First-principles data

| formula | space group | theory | result |
|---|---|---|---|
| monoclinic PbAs2O6 | P21/m | G0W0 with spin-orbit coupling | calculated band gap E_g 5.30 eV |
| orthorhombic ZrCaRb2O4 | Pbcm | G0W0@r2SCAN | calculated E_g^QP (G₀W₀) 6.30 eV |